First-principles data

Calculations on Sc4Te3Se [C2/m] with r2SCAN yield a Te–neighbour distance averaged over the 6 closest atoms of 2.946 angstrom and a Se–neighbour distance averaged over the 6 closest atoms of 2.788 angstrom.
With HSE06, we obtain for RhTa2Ti8 [P-1] an average DOS within approximately ±0.4 eV of the Fermi level of 0.722 states/eV per atom.
With r2SCAN, we obtain for a neutral Sn antisite on the Ge site (site 5 of 9) in Ge9Si2Sn3 [P1] (28 atoms per supercell, pure elements as reference) a formation energy of 0.2 eV.
Calculations on Ag2HgS4Si [Pmn21] with PET-OMat-S (machine-learned potential) yield a formation energy from the elements of -0.3 eV atom⁻¹.
With vdW-DF2, we obtain for Fe at the Pd position (site 2 of 3) in Pd3RhTe6 [R3] (sublattice concentration 1/12) a spin polarization near the Fermi level of -4.77 %, a total magnetization of the cell of 1.121 μ_B and a maximum local spin moment of 1.151 μ_B.
With BEEF-vdW, we obtain for CoCrO4 [Cmcm] a calculated E_gap of 0.0 eV.
Calculations on As2BaO8Se [C2/m] with SevenNet-0 (machine-learned potential) yield a Debye temperature from elastic constants of 236.6 K.
Calculations on a (10-10) slab of C2MoV [P-3m1] (12.4 Å thin film) with PBEsol yield a calculated E_gap of 0.0 eV.
With PBEsol, we obtain for a (100) slab of GeIrMg [P4/nmm] (10.2 Å thin film) an average DOS within approximately ±0.2 eV of the Fermi level of 0.496 states/eV per atom.
Calculations on Nb substituting for Ti in TiAl2Cl8 [C2/c] (1 in 4) with DD-RSH-CAM yield a calculated largest energy gap near the Fermi level of 5.079 eV, a calculated energy gap between occupied and unoccupied states of 5.079 eV, a total magnetization of the cell of 9 μ_B and a maximum local spin moment of 2.165 μ_B.
With PBEsol, we obtain for a (001) slab of CsHg2InSe4 [I222] (13.8 Å thin film) an E_vac − E_VBM of 5.7 eV.
Calculations on a (100) slab of As2Np [P4/nmm] (3.9 Å thin film) with r2SCAN yield an average DOS within approximately ±0.2 eV of the Fermi level of 0.864 states/eV per atom, a spin polarization near the Fermi level of 59.40 % and a maximum local spin moment of 3.348 μ_B.
Calculations on a neutral Pd antisite on the Ni site in a sheet of NiPdTaTe3 (cell size N_atoms = 36) with HSE03 yield a work function Φ of 4.8 eV.
Calculations on a (11-20) slab of CrN2 [P-6m2] (6.7 Å thin film) with PBEsol yield a magnetization M of 0.3 μ_B/atom.
Calculations on a neutral Cu vacancy (next to 9 Cu and 3 Si) in Cu5Si [P-62m] (36-atom cell, Si-rich) with vdW-DF2 (remark: doubtful: it includes the strain energy of another functional's geometry) yield a formation energy of -0.1 eV.
Calculations on BaO12Sr3Zr4 [Pm] with LDA yield a calculated largest energy gap near the Fermi level of 3.442 eV and a calculated energy gap between occupied and unoccupied states of 3.442 eV.
Calculations on Au at the Ag position (site 3 of 3) in Ag3Cu [P4/nmm] (sublattice concentration 1/24) with r2SCAN yield an average DOS within approximately ±0.4 eV of the Fermi level of 0.280 states/eV per atom.
Calculations on a (010) slab of Al6MoNb [C2/m] (9.7 Å thin film) with HSE06 yield a work function Φ of 4.5 eV.
With HSE06, we obtain for LuGaO3 [R-3c] a calculated E_gap of 5.6 eV.
Calculations on a neutral C monovacancy (next to 3 Mo and 1 W) in C4MoSiW2 [P3m1] (32 atoms per supercell, pure elements as reference) with SCAN+rVV10 (remark: doubtful: it includes the strain energy of another functional's geometry) yield a formation energy of 0.3 eV.
Calculations on Te at the Br position in BrIO2Y2 [P4mm] (sublattice concentration 1/4) with SCAN+rVV10 (remark: doubtful: it includes the strain energy of another functional's geometry) yield an energy of substitution of 3.1 eV.
Calculations on HgSb4Sn2Zn [I-4] with PBEsol yield a Hill-averaged shear modulus GH of 20.34 GPa, a modulus of elasticity (Hill average) of 53.10 GPa, an elastic stiffness constant C11 of 63.51 GPa, an elastic stiffness constant C12 of 36.49 GPa and an elastic stiffness constant C13 of 36.31 GPa.
With LDA, we obtain for the (110) surface of TiAgCuAl [P4mm] (4.0 Å film) a work function Φ of 4.2 eV.
With LDA, we obtain for a slab model of the (0001) surface of Fe7Ni2 (film thickness ~7 Å, {111}-oriented with respect to the parent cubic axes, Ru in place of the outermost Fe) a work function Φ of 4.5 eV.